Simulation summary

Within GGA-PBE, the (100) surface of Pd4GeSi in C2/m (13.2 Å film) is found to have a N(E) within ~0.2 eV of E_F of 0.278 states/eV per atom. Within WC, D022 VNi3 in #139 is found to have a N(E) within ~0.2 eV of E_F of 0.694 states/eV per atom and a mean magnitude of the group velocity on the Fermi surface of 2.634 10⁵ m/s.